Simulation summary

We ran PBEsol on lanthanum orthotantalate (space group P-4m2) and found that its theoretical minimum direct band gap is 2.481 eV. When Ge5STe4 (space group Cm) is calculated with GW (G0W0@PBE), the theoretical minimum direct band gap is 0.872 eV.